beta-Si3N4 [P63/m], Ti on Si's site next to a vacancy of N, on the N site with 3 Si neighbours at a mean 1.73 Å, net spin 1 μB at charge 0 and 0 μB at charge -1 by DFT (r2SCAN) (remark: such values missed their lab check) → relaxation energy in charge state 0, from the equilibrium geometry of charge state -1 0.76 eV, Huang–Rhys factor on the q = 0 potential energy surface, starting from the q = -1 structure 14, effective phonon energy ħΩ in charge state 0, along the 0/-1 configuration coordinate 46 meV, relaxation energy in charge state -1, from the equilibrium geometry of charge state 0 0.80 eV, Huang–Rhys factor on the q = -1 potential energy surface, starting from the q = 0 structure 14, effective phonon energy ħΩ in charge state -1, along the 0/-1 configuration coordinate 50 meV
4H-carborundum, S$_{C}$-N$_{i}$ associate, hexagonal C site, spin moment 1 μB in charge state 0 and 0 μB in charge state -1, metastable in charge state -1 by DD-r²SCAN (remark: one charge is never the lowest (negative U); such values missed their lab check) → relaxation energy in charge state 0, from the equilibrium geometry of charge state -1 0.46 eV, Huang–Rhys factor on the q = 0 potential energy surface, starting from the q = -1 structure 7.4, effective phonon energy ħΩ in charge state 0, along the 0/-1 configuration coordinate 55 meV, relaxation energy in charge state -1, from the equilibrium geometry of charge state 0 0.26 eV, Huang–Rhys factor on the q = -1 potential energy surface, starting from the q = 0 structure 4.3, effective phonon energy ħΩ in charge state -1, along the 0/-1 configuration coordinate 49 meV